DFT results

We ran WC on LiSbS2 (I41/amd) (at 4 GPa) (remark: doubtful: it includes the strain energy of another functional's geometry) and found that its enthalpy difference with respect to the Pmmm structure is -328.6 meV atom⁻¹.